monoclinic ordered Ga₀.₇₅Al₀.₁₂₅In₀.₁₂₅As₀.₇₅Sb₀.₂₅ (#6) by PET-MAD-S 1.6 (machine-learned potential) -> longitudinal sound velocity vl (polycrystalline) 4.496 km/s, polycrystalline transverse sound velocity 2.578 km/s, θD^el 291.6 K
In4AsPSb2 (I-4) by PET-OMAD-S (machine-learned potential) -> longitudinal sound velocity vl (polycrystalline) 3.756 km/s, polycrystalline transverse sound velocity 2.018 km/s, θD^el 215.0 K
tetragonal Mn₃Co (#123) by DFT (PBEsol) (remark: doubtful) -> longitudinal sound velocity vl (polycrystalline) 6.338 km/s, polycrystalline transverse sound velocity 3.533 km/s, θD^el 526.4 K
tetragonal Hg₂Mo₂NiIr₃ (#107) by DFT (PBEsol) -> longitudinal sound velocity vl (polycrystalline) 4.525 km/s, polycrystalline transverse sound velocity 2.301 km/s, θD^el 309.5 K
MgPtAs (F-43m) by PET-OMat-S (machine-learned potential) -> longitudinal sound velocity vl (polycrystalline) 3.736 km/s, polycrystalline transverse sound velocity 1.509 km/s, θD^el 190.1 K
cubic ordered HfSi₀.₂₅Ge₀.₇₅ (#221) by DFT (PBEsol) -> longitudinal sound velocity vl (polycrystalline) 4.260 km/s, polycrystalline transverse sound velocity 2.105 km/s, θD^el 262.4 K
cubic BaSrAgBi (#216) by PET-OMat-S (machine-learned potential) -> longitudinal sound velocity vl (polycrystalline) 2.814 km/s, polycrystalline transverse sound velocity 1.598 km/s, θD^el 160.4 K
Al5As3PSb (Cm) by MACE-MPA-0 (machine-learned potential) -> longitudinal sound velocity vl (polycrystalline) 5.904 km/s, polycrystalline transverse sound velocity 3.132 km/s, θD^el 362.2 K